Computed values

When monoclinic (P21/c) Hf0.5Zr0.5O2 with Si on 6.25% of the cation sites (clamped to the polar phase's (111) plane at +2% biaxial strain, in its own lowest orientation, one quasi-random Hf15Zr15Si2O64 cell) is calculated with r2SCAN+rVV10, the average AIM (Bader) charge of Si is 3.28 e, the average AIM (Bader) charge of Hf is 2.72 e, the average AIM (Bader) charge of Zr is 2.68 e and the average AIM (Bader) charge of O is -1.37 e.
We ran r2SCAN+rVV10 on antipolar orthorhombic (Pbca) ZrO2 with Si on 6.25% of the cation sites and uncompensated vacancies on 1.56% of the O sites (stress-free, one quasi-random Zr30Si2O63 cell) and found that its average AIM (Bader) charge of Si is 2.56 e, its average AIM (Bader) charge of Zr is 2.69 e and its average AIM (Bader) charge of O is -1.36 e.
We ran r2SCAN+rVV10 on Si-doped m-HfO$_{2}$ (space group P21/c), 3.12 cat.% Si, with uncompensated O vacancies at 3.12% of O sites (0 GPa, Hf$_{31}$SiO$_{62}$ quasirandom supercell, single configuration) and found that its average AIM (Bader) charge of Si is 0.91 e, its average AIM (Bader) charge of Hf is 2.70 e and its average AIM (Bader) charge of O is -1.37 e.
We ran r2SCAN+rVV10 on polar o-phase HfO$_{2}$ with Si on 6.25% of cation sites, the dopants occupying neighbouring cation planes one after another, perpendicular to the Pca2_1 c axis (Hf$_{30}$Si$_{2}$O$_{64}$ periodic cell, no epitaxial constraint, relaxed lattice) and found that its average AIM (Bader) charge of Si is 3.31 e, its average AIM (Bader) charge of Hf is 2.73 e and its average AIM (Bader) charge of O is -1.38 e.